First-principles data

According to rev-vdW-DF2//r2SCAN+rVV10, the reaction In(HCOO)2* + HCOOH(g) → In(HCOO)3* + H* (on O) at a top In atom (originally bonded to 5 O) on bare bixbyite In2O3(111) (1.78 nm² cell) (remark: not checked against measurements; a state may be metastable; the last uptake includes an O atom's return to its site) has a ΔE_rxn for the ligand-uptake step of -0.88 eV.
According to HSE06-D3(BJ)//r2SCAN+rVV10, the reaction Hf* + F* + Si(CH3)3(OCH3)(g) → Hf(OCH3)* + SiF(CH3)3(g) at a top Hf atom (originally bonded to 5 F and 1 O) on amorphous HfO2 with 6.7 F per nm² (1.19 nm² cell) (remark: not checked against measurements; one patch of a glass that a learned potential made; the surface is metastable, as it has a lower form) has a ΔE_rxn for the ligand-uptake step of -0.54 eV.
At the r2SCAN+rVV10 level, the reaction Ga(CH3CN)* + CH3CN(g) → Ga(CH3CN)2* at a top Ga atom (originally bonded to 3 F and 2 O) on fluorinated beta-Ga₂O₃(010), 11.6 F/nm² (simulation cell with a 1.37 nm² cross-section parallel to the surface) (remark: not checked against measurements; a state may be metastable; the surface is metastable, as it has a lower form) shows a ΔE_rxn for the ligand-uptake step of -0.39 eV.
According to rev-vdW-DF2//r2SCAN+rVV10, the reaction Zr(acac)3* + F* + Hacac(g) → Zr(acac)4* + HF(g) at a top Zr atom (originally bonded to 6 F) on β-ZrF4(-111) (1.80 nm² cell) (remark: not checked against measurements; a state may be metastable) has a ΔE_rxn for the ligand-uptake step of 0.63 eV.
At the ωB97M-V//r2SCAN+rVV10 level, the reaction AlH* + F* + H2(g) → AlH2* + HF(g) at a top Al atom (originally bonded to 5 F) on α-AlF3(11-20) (1.39 nm² cell) (remark: not checked against measurements) shows a ΔE_rxn for the ligand-uptake step of 2.30 eV.
According to RPBE//r2SCAN+rVV10, the reaction Zn* + CH3COOH(g) → Zn(CH3COO)* + H* (on O) at a top Zn atom (originally bonded to 3 O) on bare wurtzite ZnO(10-10) (1.34 nm² cell) (remark: not checked against measurements) has a ΔE_rxn for the ligand-uptake step of -1.50 eV.
According to rev-vdW-DF2//r2SCAN+rVV10, the reaction Al(PMe3)* + PMe3(g) → Al(PMe3)2* at a top Al atom (originally bonded to 3 F and 3 O) on fluorinated α-Al₂O₃ (0001) surface with an F coverage of 10.2 nm⁻² (on a reconstructed surface, cell area 1.37 nm²) (remark: not checked against measurements; a state may be metastable; the starting site has a lower form; the surface has many rebuilt forms, and lower ones may exist) has a ΔE_rxn for the ligand-uptake step of -0.05 eV.
At the ωB97M-V//r2SCAN+rVV10 level, the reaction ZrCl2* + F* + SiCl4(g) → ZrCl3* + SiFCl3(g) at the added Zr atom (originally bonded to 6 F) on β-ZrF₄(100) plus one ZrF₄ formula unit (simulation cell with a 1.54 nm² cross-section parallel to the surface) (remark: not checked against measurements) shows a ΔE_rxn for the ligand-uptake step of -0.23 eV.
At the rev-vdW-DF2//r2SCAN+rVV10 level, the reaction GaCl* + F* + SiCl4(g) → GaCl2* + SiFCl3(g) at a top Ga atom (originally bonded to 5 F) on GaF₃(01-12) slab at its fivefold-coordinated site (simulation cell with a 2.01 nm² cross-section parallel to the surface) (remark: not checked against measurements; a state may be metastable) shows a ΔE_rxn for the ligand-uptake step of -0.27 eV.
At the rev-vdW-DF2//r2SCAN+rVV10 level, the reaction Si* + F* + SiCl4(g) → SiCl* + SiFCl3(g) at a top Si atom (originally bonded to 3 N and 1 F) on F/NH-terminated β-Si₃N₄(0001) (6.0 F/nm², 6.0 NH/nm²) (simulation cell with a 1.50 nm² cross-section parallel to the surface) (remark: not checked against measurements) shows a ΔE_rxn for the ligand-uptake step of 0.11 eV.
According to r2SCAN+rVV10, the reaction Ba* + F* + SiI4(g) → BaI* + SiFI3(g) at a top Ba atom (originally bonded to 7 F) on (111) surface of BaF₂ (simulation cell with a 1.48 nm² cross-section parallel to the surface) (remark: not checked against measurements) has a ΔE_rxn for the ligand-uptake step of -0.95 eV.
At the RPBE//r2SCAN+rVV10 level, the reaction Sc* + F* + CH3OH(g) → Sc(OCH3)* + HF(g) at a top Sc atom (originally bonded to 5 F) on ScF₃(100) slab at its fivefold-coordinated site (simulation cell with a 1.62 nm² cross-section parallel to the surface) (remark: not checked against measurements) shows a ΔE_rxn for the ligand-uptake step of 0.67 eV.
At the RPBE//r2SCAN+rVV10 level, the reaction Hf* + F* + SiI4(g) → HfI* + SiFI3(g) at a top Hf atom (originally bonded to 6 F) on (100) surface of HfF₄ (simulation cell with a 1.52 nm² cross-section parallel to the surface) (remark: not checked against measurements) shows a ΔE_rxn for the ligand-uptake step of 0.11 eV.
At the ωB97M-V//r2SCAN+rVV10 level, the reaction Mg* + Cl* + Hhfac(g) → Mg(hfac)* + HCl(g) at a top Mg atom (originally bonded to 5 Cl) on MgCl2(10-14) (1.56 nm² cell) (remark: not checked against measurements) shows a ΔE_rxn for the ligand-uptake step of -0.02 eV.
According to rev-vdW-DF2//r2SCAN+rVV10, the reaction Y* + F* + Hacac(g) → Y(acac)* + HF(g) at a top Y atom (originally bonded to 3 O and 3 F) on fluorinated bixbyite Y2O3(111), with 3.1 F per nm² (1.94 nm² cell) (remark: not checked against measurements; a state may be metastable) has a ΔE_rxn for the ligand-uptake step of 0.36 eV.
At the r2SCAN+rVV10 level, the reaction Ni* + Cl* + Htfac(g) → Ni(tfac)* + HCl(g) (tfac = trifluoroacetylacetonate) at a top Ni atom (originally bonded to 5 Cl) on (10-14) surface of NiCl₂ (simulation cell with a 1.44 nm² cross-section parallel to the surface) (remark: not checked against measurements) shows a ΔE_rxn for the ligand-uptake step of 0.19 eV.
According to ωB97M-V//r2SCAN+rVV10, the reaction Y(NMe2)* + F* + HNMe2(g) → Y(NMe2)2* + HF(g) at a top Y atom (originally bonded to 8 F) on YF3(010) (1.66 nm² cell) (remark: not checked against measurements; a state may be metastable) has a ΔE_rxn for the ligand-uptake step of 1.50 eV.
At the rev-vdW-DF2//r2SCAN+rVV10 level, the reaction Cr(acac)* + Hacac(g) → Cr(acac)2* + H* (on O) at a top Cr atom (originally bonded to 5 O) on pristine Cr₂O₃(01-12) surface (simulation cell with a 1.32 nm² cross-section parallel to the surface) (remark: not checked against measurements; a state may be metastable; crowded by its periodic images) shows a ΔE_rxn for the ligand-uptake step of -1.44 eV.
At the rev-vdW-DF2//r2SCAN+rVV10 level, the reaction Cu(acac)* + Hacac(g) → Cu(acac)2* + H* (on O) at a top Cu atom (originally bonded to 3 O) on bare CuO(111) (1.39 nm² cell) (remark: not checked against measurements; a state may be metastable; crowded by its periodic images; its electronic state is in doubt; r2SCAN+rVV10 distorts this crystal's cell) shows a ΔE_rxn for the ligand-uptake step of -0.58 eV.
At the r2SCAN+rVV10 level, the reaction Zr(OCH3)3* + F* + Si(CH3)3(OCH3)(g) → Zr(OCH3)4* + SiF(CH3)3(g) at a top Zr atom (originally bonded to already come out onto the surface, 6.4 Å from its site, and has 6 F) on fluorinated m-ZrO₂(-111) with 18.0 F/nm² (on a reconstructed surface, cell area 1.33 nm²) (remark: not checked against measurements; includes a rearrangement of the surface; the surface has many rebuilt forms, and lower ones may exist; the surface is metastable, as it has a lower form) shows a ΔE_rxn for the ligand-uptake step of -0.20 eV.
At the r2SCAN+rVV10 level, the reaction Ti(CH3)3* + F* + Al(CH3)3(g) → Ti(CH3)4* + AlF(CH3)2(g) at a top Ti atom (originally bonded to 4 O and 2 F) on fluorinated anatase TiO₂ (101) slab with 10.3 F atoms per square nanometre (simulation cell with a 1.16 nm² cross-section parallel to the surface) (remark: not checked against measurements; a state may be metastable) shows a ΔE_rxn for the ligand-uptake step of 0.41 eV.
At the HSE06-D3(BJ)//r2SCAN+rVV10 level, the reaction La* + F* + CH3OH(g) → La(OCH3)* + HF(g) at a top La atom (originally bonded to 9 F) on (0001) surface of LaF₃ (simulation cell with a 1.33 nm² cross-section parallel to the surface) (remark: not checked against measurements) shows a ΔE_rxn for the ligand-uptake step of 0.49 eV.
At the ωB97M-V//r2SCAN+rVV10 level, the reaction Zn* + F* + C2H6(g) → Zn(C2H5)* + HF(g) at a top Zn atom (originally bonded to 5 F) on ZnF2(110) (1.65 nm² cell) (remark: not checked against measurements; a state may be metastable) shows a ΔE_rxn for the ligand-uptake step of 2.14 eV.
At the ωB97M-V//r2SCAN+rVV10 level, the reaction SnH2* + F* + SiH4(g) → SnH3* + SiH3F(g) at a top Sn atom (originally bonded to 5 O and 1 F) on fluorinated rutile SnO2(110), with 9.3 F per nm² (1.29 nm² cell) (remark: not checked against measurements; a state may be metastable; sensitive to the slab's thickness) shows a ΔE_rxn for the ligand-uptake step of 0.92 eV.